First-principles data

When W$_2$TiTa (space group P4/mmm) is calculated with PBE, the ΔE$_f$ is 0.00 eV atom⁻¹.